Relaxed structures from a DFT study of an adatom of Zr on free-standing monolayer 2H-MoTe2

They can include metastable forms and reference structures, such as a clean host or a free molecule. Learned potentials proposed many of the starting structures, and made any amorphous part.

A slab (Mo36Te72Zr, charge -2, net moment 4 μB), relaxed in HSE06:
109
Lattice="21.0747 0 0 -10.5374 18.2512 0 0 0 20" pbc="T T F"
Te 7.007 2.038 7.346
Te 10.537 2.023 7.33
Te 0.035 2.084 7.349
Te 3.519 2.112 7.279
Te 5.271 5.09 7.327
Te 8.783 5.068 7.32
Te 12.302 5.06 7.323
Te 15.818 5.059 7.33
Te -3.507 8.115 7.32
Te -0.002 8.128 7.314
Te 3.502 8.131 7.313
Te 7.013 8.109 7.314
Te 10.535 8.101 7.315
Te 14.056 8.106 7.329
Te 5.243 11.143 7.305
Te 8.753 11.131 7.335
Te 12.284 11.145 7.336
Te -5.262 11.156 7.322
Te -1.754 11.155 7.326
Te 1.748 11.16 7.315
Te 10.486 14.123 7.266
Te -3.484 14.182 7.298
Te 0.002 14.201 7.323
Te 3.514 14.199 7.338
Te 6.989 14.161 7.308
Te -1.763 17.236 7.33
Te 1.761 17.238 7.323
Te 5.285 17.233 7.332
Te 14.075 2.02 7.351
Te 17.597 2.016 7.361
Te -1.75 5.073 7.36
Te 1.758 5.105 7.35
Te -7.023 14.193 7.366
Te -5.3 17.242 7.392
Te -8.776 17.223 7.503
Te 8.849 17.21 7.476
Mo 7.051 0.012 9.122
Mo 12.296 3.038 9.112
Mo 15.835 3.048 9.133
Mo 1.828 3.094 9.142
Mo 5.246 3.082 9.13
Mo 8.783 3.051 9.111
Mo -3.526 6.104 9.117
Mo -0.003 6.138 9.13
Mo 3.529 6.132 9.111
Mo 7.032 6.094 9.106
Mo 10.542 6.078 9.105
Mo 14.057 6.071 9.11
Mo -5.254 9.128 9.107
Mo -1.75 9.128 9.11
Mo 1.747 9.142 9.107
Mo 5.254 9.132 9.102
Mo 8.768 9.095 9.103
Mo 12.284 9.106 9.106
Mo 6.967 12.14 9.11
Mo 10.505 12.143 9.12
Mo 14.061 12.13 9.116
Mo -3.499 12.173 9.112
Mo 0.005 12.173 9.107
Mo 3.503 12.154 9.107
Mo 8.749 15.015 9.135
Mo 12.154 14.99 9.146
Mo -5.176 15.143 9.132
Mo -1.753 15.197 9.114
Mo 1.75 15.215 9.111
Mo 5.274 15.209 9.124
Mo 0.006 18.242 9.112
Mo 3.515 18.225 9.121
Mo 17.509 0.01 9.153
Mo 0.012 0.192 9.222
Mo 3.568 0.24 9.158
Mo -1.751 3.06 9.157
Te -8.7 17.166 10.821
Te 7.023 2.043 10.897
Te 10.536 2.024 10.893
Te 14.057 2.021 10.893
Te 17.576 2.025 10.939
Te -1.765 5.119 10.908
Te 1.775 5.142 10.903
Te 5.279 5.111 10.903
Te 8.785 5.074 10.893
Te 12.297 5.065 10.894
Te 15.808 5.077 10.91
Te -3.51 8.127 10.901
Te 0 8.148 10.916
Te 3.507 8.14 10.9
Te 7.013 8.112 10.892
Te 10.533 8.1 10.893
Te 14.054 8.11 10.885
Te -5.257 11.147 10.9
Te 5.239 11.135 10.906
Te 8.746 11.117 10.886
Te 12.286 11.131 10.891
Te -1.75 11.155 10.892
Te 1.749 11.161 10.898
Te 6.971 14.132 10.937
Te -7.005 14.158 10.897
Te -3.468 14.17 10.941
Te 0.005 14.196 10.898
Te 3.503 14.188 10.889
Te -5.258 17.239 10.884
Te -1.751 17.233 10.901
Te 1.751 17.233 10.905
Te 5.247 17.221 10.933
Te 8.774 17.15 10.854
Te 3.532 2.136 11.019
Te 10.477 14.096 11.008
Te 0.031 2.235 11.102
Zr -10.506 18.216 12.734

A slab (Mo36Te72Zr, charge +2, net moment 2 μB), relaxed in rev-vdW-DF2:
109
Lattice="21.2289 0 0 -10.6145 18.3848 0 0 0 20" pbc="T T F"
Te 3.545 2.047 7.316
Te 7.074 2.05 7.3
Te 10.615 2.048 7.282
Te 14.156 2.05 7.301
Te 17.685 2.047 7.317
Te -1.776 5.097 7.316
Te 1.777 5.097 7.316
Te 5.312 5.102 7.3
Te 8.848 5.108 7.279
Te 12.383 5.108 7.279
Te 15.918 5.102 7.301
Te -3.541 8.168 7.287
Te 0.001 8.155 7.301
Te 3.543 8.167 7.287
Te 7.081 8.169 7.282
Te 10.615 8.169 7.279
Te 14.149 8.169 7.282
Te -5.312 11.234 7.286
Te -1.772 11.234 7.286
Te 1.773 11.234 7.286
Te 5.314 11.234 7.287
Te 8.853 11.234 7.3
Te 12.378 11.234 7.3
Te -7.089 14.298 7.315
Te -3.552 14.308 7.301
Te 0.001 14.304 7.286
Te 3.554 14.308 7.302
Te 7.09 14.298 7.315
Te 10.615 14.292 7.315
Te -5.312 17.376 7.314
Te -1.77 17.37 7.287
Te 1.771 17.37 7.287
Te 5.313 17.376 7.316
Te 0 2.037 7.388
Te -8.851 17.367 7.388
Te 8.851 17.367 7.388
Mo 7.087 0.007 9.113
Mo 10.615 0.007 9.097
Mo 14.143 0.006 9.114
Mo 5.311 3.066 9.128
Mo 8.851 3.071 9.099
Mo 12.378 3.072 9.099
Mo 15.92 3.066 9.129
Mo 0.001 6.11 9.125
Mo 3.55 6.134 9.114
Mo 7.086 6.129 9.099
Mo 10.616 6.128 9.093
Mo 14.144 6.129 9.1
Mo 17.681 6.135 9.114
Mo -1.774 9.189 9.101
Mo 1.776 9.189 9.101
Mo 5.314 9.19 9.098
Mo 8.85 9.184 9.099
Mo 12.381 9.184 9.099
Mo 15.917 9.19 9.098
Mo 7.077 12.245 9.113
Mo 14.153 12.244 9.113
Mo -3.544 12.254 9.1
Mo 0.001 12.258 9.095
Mo 3.546 12.253 9.101
Mo 10.615 12.254 9.128
Mo -5.323 15.331 9.124
Mo -1.769 15.329 9.1
Mo 1.77 15.329 9.1
Mo 5.325 15.331 9.125
Mo 0 0.001 9.212
Mo 3.57 0.037 9.158
Mo 17.66 0.037 9.159
Mo 1.817 3.073 9.158
Mo 19.413 3.073 9.159
Mo 8.862 15.275 9.158
Mo 12.367 15.275 9.158
Te 10.615 2.048 10.912
Te 0.001 2.138 10.937
Te 7.102 2.051 10.924
Te 14.127 2.052 10.924
Te 5.328 5.125 10.924
Te 8.854 5.112 10.911
Te 12.376 5.112 10.912
Te 15.902 5.126 10.925
Te -1.793 5.151 10.945
Te 1.794 5.15 10.945
Te -3.546 8.185 10.918
Te 0.001 8.18 10.915
Te 3.547 8.184 10.917
Te 7.081 8.168 10.912
Te 10.615 8.162 10.912
Te 14.149 8.169 10.911
Te -5.3 11.222 10.917
Te -1.767 11.237 10.908
Te 1.769 11.237 10.909
Te 5.302 11.222 10.917
Te 8.841 11.208 10.923
Te 12.39 11.209 10.923
Te -7.052 14.257 10.944
Te -3.531 14.296 10.913
Te 0.001 14.299 10.908
Te 3.532 14.296 10.914
Te 7.053 14.257 10.944
Te -8.763 17.316 10.937
Te 8.764 17.316 10.937
Te -5.257 17.364 10.944
Te -1.754 17.365 10.917
Te 1.754 17.365 10.917
Te 5.258 17.364 10.945
Te 3.578 2.066 10.977
Te 17.652 2.066 10.979
Te 10.615 14.253 10.978
Zr 0.001 0 12.721

A slab (Mo81Te162Zr, charge +2, net moment 2 μB), relaxed in r2SCAN+rVV10:
244
Lattice="31.8562 0 0 -15.9281 27.5883 0 0 0 20" pbc="T T F"
Te 14.16 2.048 7.297
Te 17.697 2.048 7.296
Te 3.552 2.051 7.348
Te 7.084 2.053 7.332
Te 10.623 2.05 7.306
Te 21.234 2.05 7.306
Te 24.773 2.053 7.332
Te 28.304 2.051 7.348
Te -1.781 5.104 7.344
Te 1.781 5.104 7.344
Te 5.32 5.109 7.332
Te 8.857 5.114 7.308
Te 12.393 5.113 7.298
Te 15.928 5.112 7.295
Te 19.464 5.113 7.298
Te 22.999 5.114 7.307
Te 26.537 5.108 7.332
Te -3.547 8.172 7.313
Te 0 8.158 7.328
Te 3.547 8.172 7.313
Te 7.087 8.174 7.306
Te 10.624 8.176 7.298
Te 14.16 8.176 7.294
Te 17.696 8.176 7.294
Te 21.232 8.176 7.298
Te 24.77 8.174 7.306
Te -5.314 11.237 7.301
Te -1.771 11.232 7.305
Te 1.771 11.231 7.305
Te 5.314 11.237 7.301
Te 8.854 11.239 7.297
Te 12.392 11.238 7.295
Te 15.928 11.238 7.294
Te 19.465 11.238 7.294
Te 23.003 11.239 7.296
Te -7.082 14.303 7.296
Te -3.542 14.302 7.297
Te 0 14.3 7.298
Te 3.542 14.302 7.297
Te 7.083 14.303 7.296
Te 10.622 14.302 7.296
Te 14.16 14.3 7.298
Te 17.697 14.3 7.298
Te 21.234 14.302 7.296
Te -8.853 17.368 7.301
Te -5.313 17.37 7.297
Te -1.771 17.37 7.296
Te 1.772 17.37 7.296
Te 5.314 17.37 7.297
Te 8.853 17.368 7.301
Te 12.392 17.364 7.306
Te 15.928 17.361 7.307
Te 19.464 17.364 7.306
Te -10.624 20.431 7.313
Te -7.087 20.439 7.305
Te -3.544 20.439 7.299
Te 0 20.438 7.296
Te 3.544 20.439 7.299
Te 7.087 20.439 7.305
Te 10.625 20.431 7.313
Te 14.164 20.427 7.332
Te 17.692 20.427 7.332
Te -12.399 23.494 7.344
Te -8.863 23.51 7.328
Te -5.316 23.507 7.305
Te -1.772 23.505 7.298
Te 1.772 23.505 7.297
Te 5.316 23.507 7.305
Te 8.863 23.509 7.328
Te 12.399 23.494 7.344
Te 15.928 23.487 7.348
Te -10.617 26.579 7.344
Te -7.078 26.574 7.314
Te -3.539 26.572 7.301
Te 0 26.571 7.296
Te 3.539 26.572 7.301
Te 7.078 26.574 7.313
Te 10.618 26.579 7.344
Te 0 2.043 7.412
Te -14.159 26.567 7.413
Te 14.159 26.567 7.413
Mo 7.094 0.007 9.126
Mo 10.624 0.007 9.103
Mo 14.161 0.006 9.093
Mo 17.696 0.006 9.093
Mo 21.233 0.007 9.102
Mo 24.762 0.007 9.126
Mo 5.318 3.071 9.142
Mo 8.862 3.076 9.111
Mo 12.395 3.071 9.096
Mo 15.928 3.07 9.092
Mo 19.462 3.071 9.096
Mo 22.995 3.076 9.111
Mo 26.539 3.07 9.142
Mo 0 6.114 9.135
Mo 3.553 6.14 9.126
Mo 7.095 6.137 9.111
Mo 10.627 6.135 9.098
Mo 14.161 6.135 9.092
Mo 17.695 6.134 9.092
Mo 21.23 6.135 9.098
Mo 24.762 6.136 9.111
Mo 28.303 6.14 9.126
Mo -1.777 9.191 9.109
Mo 1.777 9.191 9.109
Mo 5.318 9.197 9.102
Mo 8.857 9.198 9.096
Mo 12.393 9.197 9.092
Mo 15.928 9.196 9.09
Mo 19.463 9.197 9.091
Mo 23 9.199 9.096
Mo 26.539 9.197 9.102
Mo -3.542 12.258 9.095
Mo 0 12.256 9.097
Mo 3.543 12.258 9.095
Mo 7.085 12.261 9.093
Mo 10.623 12.259 9.092
Mo 14.16 12.257 9.092
Mo 17.696 12.257 9.091
Mo 21.234 12.259 9.091
Mo 24.772 12.26 9.093
Mo -5.313 15.325 9.091
Mo -1.771 15.324 9.091
Mo 1.771 15.324 9.091
Mo 5.313 15.325 9.091
Mo 8.853 15.323 9.093
Mo 12.391 15.319 9.096
Mo 15.928 15.318 9.098
Mo 19.466 15.319 9.096
Mo 23.004 15.322 9.093
Mo -7.083 18.391 9.095
Mo -3.542 18.392 9.091
Mo 0 18.392 9.09
Mo 3.543 18.392 9.091
Mo 7.084 18.391 9.095
Mo 10.622 18.385 9.103
Mo 14.161 18.376 9.111
Mo 17.695 18.376 9.111
Mo 21.234 18.385 9.102
Mo 12.387 21.441 9.126
Mo 15.928 21.448 9.142
Mo 19.47 21.442 9.126
Mo -8.857 21.454 9.109
Mo -5.314 21.461 9.097
Mo -1.771 21.46 9.091
Mo 1.771 21.46 9.091
Mo 5.315 21.461 9.097
Mo 8.857 21.454 9.109
Mo -10.633 24.532 9.135
Mo -7.08 24.532 9.109
Mo -3.541 24.527 9.096
Mo 0 24.527 9.092
Mo 3.541 24.527 9.095
Mo 7.08 24.532 9.109
Mo 10.634 24.531 9.135
Mo 0 0 9.216
Mo 3.577 0.034 9.168
Mo 28.28 0.034 9.168
Mo 1.817 3.081 9.168
Mo 30.039 3.08 9.168
Mo 14.17 24.474 9.168
Mo 17.687 24.474 9.168
Te 14.165 2.048 10.89
Te 17.692 2.048 10.89
Te 0 2.142 10.916
Te 7.115 2.055 10.919
Te 10.638 2.05 10.899
Te 21.219 2.05 10.899
Te 24.741 2.055 10.919
Te 5.337 5.135 10.919
Te 8.871 5.121 10.905
Te 12.399 5.115 10.892
Te 15.928 5.113 10.888
Te 19.458 5.115 10.891
Te 22.986 5.121 10.904
Te 26.519 5.134 10.919
Te -1.796 5.157 10.938
Te 1.796 5.157 10.938
Te -3.554 8.197 10.91
Te 0 8.187 10.906
Te 3.555 8.197 10.91
Te 7.095 8.188 10.899
Te 10.629 8.181 10.892
Te 14.162 8.177 10.888
Te 17.695 8.177 10.888
Te 21.227 8.181 10.891
Te 24.762 8.188 10.899
Te -5.317 11.247 10.892
Te -1.772 11.246 10.894
Te 1.773 11.246 10.895
Te 5.317 11.247 10.892
Te 8.856 11.243 10.89
Te 12.392 11.238 10.888
Te 15.928 11.236 10.888
Te 19.465 11.238 10.888
Te 23.001 11.243 10.889
Te -7.081 14.304 10.888
Te -3.541 14.307 10.887
Te 0 14.307 10.887
Te 3.542 14.307 10.887
Te 7.082 14.304 10.888
Te 10.62 14.298 10.89
Te 14.158 14.293 10.891
Te 17.698 14.293 10.891
Te 21.237 14.298 10.889
Te 15.928 17.346 10.904
Te -8.846 17.36 10.891
Te -5.309 17.368 10.887
Te -1.77 17.37 10.885
Te 1.77 17.37 10.885
Te 5.309 17.368 10.887
Te 8.846 17.36 10.892
Te 12.385 17.351 10.899
Te 19.472 17.351 10.899
Te -10.607 20.412 10.909
Te -7.075 20.43 10.894
Te -3.538 20.435 10.887
Te 0 20.436 10.885
Te 3.539 20.435 10.887
Te 7.075 20.43 10.895
Te 10.607 20.412 10.91
Te 14.151 20.399 10.919
Te 17.706 20.399 10.919
Te -12.36 23.454 10.938
Te -8.838 23.495 10.906
Te -5.302 23.5 10.895
Te -1.767 23.502 10.887
Te 1.768 23.502 10.887
Te 5.303 23.501 10.894
Te 8.838 23.495 10.906
Te 12.36 23.454 10.938
Te -14.073 26.518 10.916
Te 14.074 26.518 10.916
Te -10.564 26.566 10.939
Te -7.052 26.569 10.91
Te -3.529 26.569 10.892
Te 0 26.569 10.888
Te 3.53 26.569 10.892
Te 7.053 26.569 10.91
Te 10.564 26.566 10.938
Te 3.584 2.069 10.968
Te 28.273 2.069 10.969
Te 15.928 23.45 10.968
Zr 0 0 12.706

A slab (Mo36Te72Zr, charge +1, net moment 3 μB), relaxed in rev-vdW-DF2:
109
Lattice="21.2289 0 0 -10.6145 18.3848 0 0 0 20" pbc="T T F"
Te 3.533 2.049 7.329
Te 7.069 2.049 7.31
Te 10.608 2.048 7.294
Te 14.146 2.05 7.302
Te 17.67 2.056 7.294
Te -1.775 5.103 7.314
Te 1.772 5.09 7.332
Te 5.305 5.102 7.321
Te 8.841 5.111 7.298
Te 12.375 5.112 7.29
Te 15.913 5.11 7.302
Te -3.54 8.171 7.293
Te 0.003 8.156 7.314
Te 3.54 8.167 7.308
Te 7.076 8.172 7.304
Te 10.609 8.174 7.298
Te 14.145 8.175 7.295
Te -5.307 11.232 7.294
Te -1.766 11.232 7.297
Te 1.775 11.232 7.303
Te 5.312 11.236 7.308
Te 8.849 11.241 7.322
Te 12.375 11.239 7.31
Te -7.078 14.291 7.314
Te -3.543 14.303 7.305
Te 0.004 14.299 7.297
Te 3.553 14.305 7.314
Te 7.093 14.307 7.331
Te 10.607 14.302 7.329
Te -5.3 17.37 7.313
Te -1.766 17.366 7.294
Te 1.769 17.366 7.292
Te 5.308 17.371 7.313
Te -0.009 2.019 7.403
Te -8.839 17.361 7.382
Te 8.861 17.384 7.403
Mo 7.093 0.003 9.117
Mo 10.616 0.004 9.105
Mo 14.14 0.004 9.112
Mo 17.646 0.061 9.134
Mo 5.306 3.058 9.139
Mo 8.845 3.07 9.111
Mo 12.373 3.074 9.105
Mo 15.913 3.07 9.121
Mo 19.387 3.071 9.135
Mo -0.002 6.113 9.134
Mo 3.541 6.133 9.131
Mo 7.08 6.131 9.118
Mo 10.612 6.131 9.108
Mo 14.14 6.132 9.105
Mo 17.68 6.138 9.113
Mo -1.775 9.189 9.11
Mo 1.772 9.191 9.118
Mo 5.31 9.192 9.118
Mo 8.845 9.188 9.118
Mo 12.378 9.191 9.112
Mo 15.92 9.191 9.105
Mo -7.07 12.241 9.117
Mo -3.539 12.252 9.107
Mo 0.003 12.256 9.108
Mo 3.542 12.255 9.117
Mo 7.073 12.253 9.13
Mo 10.62 12.263 9.139
Mo -5.31 15.324 9.124
Mo -1.765 15.324 9.107
Mo 1.769 15.328 9.11
Mo 5.321 15.331 9.134
Mo 3.583 0.023 9.152
Mo 1.796 3.069 9.175
Mo 8.854 15.296 9.175
Mo 12.386 15.273 9.152
Mo -10.579 18.366 9.223
Te 7.096 2.044 10.933
Te 10.614 2.046 10.918
Te 14.13 2.052 10.921
Te -1.798 5.133 10.939
Te 5.319 5.116 10.936
Te 8.851 5.11 10.925
Te 12.377 5.111 10.92
Te 15.903 5.122 10.921
Te -3.545 8.178 10.923
Te -0.005 8.177 10.926
Te 3.541 8.182 10.934
Te 7.077 8.171 10.931
Te 10.615 8.166 10.925
Te 14.15 8.171 10.917
Te -5.297 11.222 10.923
Te -1.767 11.235 10.918
Te 1.766 11.237 10.925
Te 5.3 11.228 10.935
Te 8.844 11.222 10.935
Te 12.393 11.219 10.933
Te -7.042 14.254 10.945
Te -3.526 14.293 10.92
Te 0.002 14.299 10.918
Te 3.531 14.302 10.925
Te -8.716 17.291 10.941
Te -5.25 17.358 10.945
Te -1.751 17.362 10.922
Te 1.76 17.367 10.923
Te 5.271 17.377 10.939
Te 3.562 2.049 10.98
Te -0.029 2.134 10.976
Te 17.644 2.07 10.972
Te 1.783 5.141 10.957
Te 7.053 14.271 10.958
Te 10.621 14.278 10.98
Te 8.751 17.345 10.975
Zr -10.51 18.322 12.71

A slab (Mo81Te162Zr, charge +1, net moment 3 μB), relaxed in r2SCAN+rVV10:
244
Lattice="31.8562 0 0 -15.9281 27.5883 0 0 0 20" pbc="T T F"
Te 3.541 2.045 7.326
Te 7.077 2.048 7.316
Te 10.619 2.047 7.29
Te 14.158 2.046 7.28
Te 17.698 2.046 7.28
Te 21.237 2.046 7.29
Te 24.776 2.049 7.312
Te 28.306 2.047 7.332
Te -1.779 5.109 7.321
Te 1.775 5.102 7.328
Te 5.312 5.105 7.316
Te 8.851 5.11 7.292
Te 12.389 5.111 7.282
Te 15.928 5.11 7.278
Te 19.466 5.111 7.281
Te 23.004 5.111 7.291
Te 26.542 5.108 7.316
Te -3.544 8.175 7.296
Te 0 8.161 7.314
Te 3.543 8.171 7.298
Te 7.082 8.173 7.291
Te 10.62 8.174 7.283
Te 14.158 8.175 7.277
Te 17.697 8.175 7.277
Te 21.235 8.175 7.282
Te 24.773 8.174 7.289
Te -5.312 11.239 7.284
Te -1.77 11.234 7.288
Te 1.77 11.233 7.289
Te 5.311 11.237 7.286
Te 8.851 11.239 7.281
Te 12.389 11.239 7.279
Te 15.928 11.239 7.277
Te 19.466 11.239 7.277
Te 23.005 11.239 7.28
Te -7.081 14.304 7.278
Te -3.54 14.303 7.279
Te 0.001 14.301 7.281
Te 3.541 14.302 7.281
Te 7.082 14.304 7.281
Te 10.621 14.304 7.281
Te 14.159 14.303 7.282
Te 17.697 14.303 7.282
Te 21.235 14.303 7.28
Te -8.851 17.369 7.284
Te -5.312 17.37 7.279
Te -1.77 17.37 7.277
Te 1.772 17.37 7.278
Te 5.313 17.371 7.281
Te 8.852 17.371 7.286
Te 12.391 17.369 7.292
Te 15.928 17.367 7.293
Te 19.465 17.367 7.29
Te -10.62 20.431 7.296
Te -7.084 20.438 7.288
Te -3.543 20.438 7.28
Te 0.001 20.437 7.277
Te 3.544 20.438 7.281
Te 7.087 20.44 7.291
Te 10.624 20.437 7.3
Te 14.163 20.433 7.314
Te 17.694 20.433 7.317
Te -12.393 23.493 7.321
Te -8.86 23.507 7.312
Te -5.315 23.505 7.288
Te -1.771 23.504 7.279
Te 1.773 23.504 7.28
Te 5.317 23.505 7.29
Te 8.862 23.508 7.31
Te 12.403 23.505 7.336
Te 15.925 23.491 7.334
Te -10.621 26.574 7.327
Te -7.079 26.571 7.297
Te -3.54 26.569 7.285
Te 0.001 26.569 7.279
Te 3.542 26.569 7.284
Te 7.082 26.57 7.299
Te 10.629 26.576 7.334
Te -0.008 2.03 7.41
Te -14.172 26.565 7.409
Te 14.176 26.577 7.399
Mo 3.579 0.033 9.149
Mo 7.094 0.001 9.108
Mo 10.623 0.003 9.086
Mo 14.16 0.003 9.075
Mo 17.697 0.003 9.075
Mo 21.233 0.003 9.086
Mo 24.763 0.007 9.108
Mo 28.298 0.028 9.149
Mo 5.309 3.065 9.121
Mo 8.858 3.073 9.093
Mo 12.393 3.068 9.078
Mo 15.928 3.068 9.073
Mo 19.463 3.069 9.078
Mo 22.998 3.073 9.093
Mo 26.536 3.068 9.123
Mo 30.026 3.095 9.144
Mo -3.547 6.147 9.107
Mo -0.003 6.119 9.12
Mo 3.547 6.143 9.11
Mo 7.09 6.135 9.094
Mo 10.623 6.133 9.081
Mo 14.16 6.133 9.073
Mo 17.696 6.133 9.073
Mo 21.232 6.134 9.08
Mo 24.764 6.138 9.093
Mo -1.777 9.197 9.093
Mo 1.776 9.196 9.094
Mo 5.314 9.197 9.087
Mo 8.853 9.198 9.079
Mo 12.391 9.196 9.074
Mo 15.928 9.196 9.072
Mo 19.464 9.197 9.073
Mo 23.002 9.199 9.078
Mo 26.541 9.2 9.085
Mo -3.541 12.262 9.078
Mo 0 12.259 9.08
Mo 3.541 12.261 9.079
Mo 7.083 12.262 9.077
Mo 10.62 12.26 9.075
Mo 14.159 12.259 9.074
Mo 17.697 12.258 9.074
Mo 21.235 12.26 9.074
Mo 24.773 12.262 9.075
Mo -5.311 15.326 9.073
Mo -1.771 15.326 9.073
Mo 1.771 15.326 9.073
Mo 5.311 15.326 9.075
Mo 8.851 15.325 9.077
Mo 12.389 15.321 9.08
Mo 15.928 15.321 9.081
Mo 19.468 15.321 9.079
Mo 23.006 15.323 9.075
Mo -7.08 18.391 9.078
Mo -3.54 18.392 9.072
Mo 0 18.392 9.071
Mo 3.541 18.392 9.073
Mo 7.081 18.391 9.08
Mo 10.619 18.387 9.087
Mo 14.161 18.381 9.095
Mo 17.698 18.378 9.094
Mo 21.238 18.385 9.085
Mo -12.378 21.443 9.107
Mo 12.388 21.443 9.11
Mo 15.925 21.448 9.124
Mo -8.851 21.45 9.092
Mo -5.311 21.458 9.079
Mo -1.77 21.459 9.072
Mo 1.771 21.459 9.073
Mo 5.311 21.459 9.081
Mo 8.853 21.456 9.095
Mo -10.629 24.526 9.119
Mo -7.076 24.529 9.092
Mo -3.539 24.524 9.078
Mo 0 24.525 9.073
Mo 3.54 24.525 9.078
Mo 7.08 24.527 9.094
Mo 10.622 24.525 9.124
Mo 17.695 24.456 9.144
Mo 1.817 3.081 9.15
Mo 14.172 24.495 9.152
Mo 15.918 27.58 9.224
Te 10.633 2.047 10.881
Te 14.163 2.046 10.871
Te 17.693 2.046 10.871
Te 21.222 2.048 10.88
Te -0.007 2.144 10.9
Te 7.105 2.051 10.899
Te 24.747 2.053 10.902
Te 28.276 2.066 10.949
Te 5.329 5.127 10.899
Te 8.864 5.118 10.886
Te 12.396 5.113 10.872
Te 15.928 5.111 10.868
Te 19.459 5.113 10.872
Te 22.991 5.119 10.885
Te 26.525 5.131 10.898
Te -1.797 5.157 10.924
Te 1.792 5.152 10.922
Te -3.553 8.198 10.892
Te -0.001 8.19 10.89
Te 3.551 8.195 10.894
Te 7.09 8.185 10.882
Te 10.626 8.179 10.873
Te 14.161 8.176 10.868
Te 17.695 8.176 10.868
Te 21.23 8.179 10.872
Te 24.765 8.187 10.881
Te -5.315 11.249 10.874
Te -1.772 11.249 10.878
Te 1.772 11.249 10.879
Te 5.314 11.248 10.875
Te 8.853 11.243 10.872
Te 12.391 11.238 10.869
Te 15.928 11.236 10.868
Te 19.465 11.238 10.869
Te 23.003 11.243 10.871
Te -7.079 14.305 10.87
Te -3.54 14.309 10.869
Te 0 14.309 10.869
Te 3.54 14.308 10.87
Te 7.08 14.305 10.871
Te 10.618 14.3 10.872
Te 14.158 14.296 10.874
Te 17.699 14.296 10.873
Te 21.238 14.299 10.871
Te -8.843 17.361 10.874
Te -5.307 17.368 10.869
Te -1.769 17.371 10.866
Te 1.769 17.371 10.866
Te 5.307 17.369 10.87
Te 8.845 17.363 10.876
Te 12.384 17.356 10.882
Te 15.928 17.351 10.886
Te 19.473 17.354 10.881
Te -10.604 20.413 10.892
Te -7.072 20.429 10.878
Te -3.536 20.434 10.868
Te 0 20.435 10.866
Te 3.537 20.434 10.87
Te 7.073 20.43 10.879
Te 10.608 20.418 10.893
Te 14.152 20.406 10.904
Te 17.707 20.406 10.899
Te -12.359 23.453 10.924
Te -8.835 23.493 10.889
Te -5.3 23.498 10.878
Te -1.766 23.5 10.869
Te 1.767 23.5 10.869
Te 5.302 23.499 10.878
Te 8.835 23.494 10.898
Te 12.367 23.465 10.919
Te 15.928 23.457 10.95
Te -14.071 26.51 10.898
Te -10.569 26.563 10.921
Te -7.055 26.566 10.893
Te -3.53 26.567 10.874
Te 0 26.567 10.869
Te 3.531 26.567 10.875
Te 7.058 26.567 10.892
Te 10.577 26.567 10.917
Te 3.572 2.062 10.955
Te 14.044 26.503 11.017
Zr 0.087 0.043 12.723

A slab (Mo36Te72Zr, net moment 2 μB), relaxed in r2SCAN+rVV10:
109
Lattice="21.2375 0 0 -10.6187 18.3922 0 0 0 20" pbc="T T F"
Te 10.612 2.049 7.313
Te 14.158 2.049 7.317
Te 17.696 2.046 7.331
Te 3.544 2.104 7.287
Te 7.065 2.062 7.33
Te -1.771 5.107 7.327
Te 1.772 5.111 7.347
Te 5.311 5.128 7.328
Te 8.845 5.118 7.311
Te 12.384 5.114 7.311
Te 15.926 5.11 7.322
Te -3.54 8.176 7.313
Te 0.002 8.169 7.325
Te 3.537 8.182 7.316
Te 7.072 8.18 7.316
Te 10.611 8.176 7.312
Te 14.152 8.18 7.312
Te -5.309 11.241 7.314
Te -1.765 11.237 7.315
Te 1.773 11.241 7.318
Te 5.304 11.242 7.318
Te 8.834 11.23 7.325
Te 12.368 11.245 7.332
Te -7.075 14.302 7.342
Te -3.522 14.297 7.301
Te 0.008 14.307 7.316
Te 3.548 14.309 7.321
Te 10.568 14.267 7.289
Te -5.306 17.371 7.344
Te -1.77 17.374 7.313
Te 1.774 17.374 7.313
Te 5.323 17.377 7.335
Te 0.007 2.021 7.405
Te 7.085 14.308 7.352
Te -8.807 17.34 7.445
Te 8.883 17.375 7.393
Mo 7.1 0.015 9.114
Mo 10.622 0.003 9.105
Mo 14.155 0.008 9.113
Mo 17.687 0.026 9.14
Mo 3.628 0.167 9.141
Mo 5.287 3.094 9.131
Mo 8.848 3.082 9.109
Mo 12.384 3.071 9.106
Mo 15.922 3.068 9.123
Mo 19.422 3.086 9.139
Mo -3.541 6.14 9.114
Mo -0.008 6.131 9.13
Mo 7.085 6.145 9.114
Mo 10.614 6.134 9.107
Mo 14.152 6.137 9.107
Mo 3.548 6.157 9.125
Mo -5.309 9.195 9.106
Mo -1.771 9.195 9.111
Mo 1.772 9.199 9.116
Mo 5.302 9.201 9.115
Mo 8.84 9.187 9.115
Mo 12.377 9.19 9.11
Mo 7.067 12.242 9.124
Mo 14.161 12.239 9.114
Mo -3.529 12.264 9.109
Mo 0.004 12.261 9.109
Mo 3.54 12.265 9.115
Mo 10.58 12.263 9.132
Mo 12.288 15.157 9.14
Mo -5.253 15.296 9.123
Mo -1.765 15.322 9.108
Mo 1.777 15.33 9.11
Mo 5.303 15.332 9.132
Mo 1.823 3.077 9.158
Mo 8.873 15.292 9.158
Mo 10.618 18.383 9.214
Te -8.706 17.283 10.814
Te 10.615 2.048 10.899
Te 0 2.125 10.918
Te 7.085 2.059 10.904
Te 14.142 2.051 10.908
Te 17.667 2.061 10.943
Te -1.791 5.141 10.927
Te 5.322 5.138 10.918
Te 8.852 5.117 10.908
Te 12.384 5.113 10.9
Te 15.916 5.123 10.905
Te 1.784 5.151 10.925
Te -3.545 8.184 10.906
Te -0.003 8.186 10.912
Te 3.539 8.194 10.919
Te 7.073 8.179 10.912
Te 10.615 8.17 10.907
Te 14.154 8.179 10.9
Te -5.302 11.233 10.903
Te -1.766 11.239 10.903
Te 1.767 11.244 10.908
Te 5.296 11.236 10.917
Te 8.829 11.214 10.921
Te 12.381 11.228 10.904
Te -7.05 14.267 10.908
Te -3.508 14.29 10.925
Te 0.006 14.307 10.901
Te 3.53 14.305 10.916
Te 7.056 14.28 10.921
Te -5.263 17.367 10.907
Te -1.759 17.372 10.902
Te 1.765 17.375 10.903
Te 5.284 17.376 10.92
Te 3.569 2.105 11.007
Te 10.577 14.243 11.004
Te 8.776 17.323 10.999
Zr -10.431 18.355 12.713
